Compound, Symmetry, System, Method, Average distance between the defect N atom and 2 neighboring W atoms [Å]
2H-WS₂, #194, "(Nb_W + N_S) complex, 2H phase, experimental lattice parameters, 0 charge state, Cs symmetry", DFT-HSE06, 1.979